Simulation summary

* SmScS3(121) in Pnma, #62, another cut: r²SCAN specific surface energy 0.81 J/m^2
* Li2NiZnSb2 in Pna21: r²SCAN bulk elastic modulus 58 GPa
* LaScSb in I4/mmm, #139: r²SCAN mass density 5.83 g/cm3, cohesive energy per atom 4.54 eV per atom, N(E_F) 0.664 per eV per atom
* ZrGeSb in P4/nmm, #129: PBEsol G 81 GPa, modulus of elasticity 195 GPa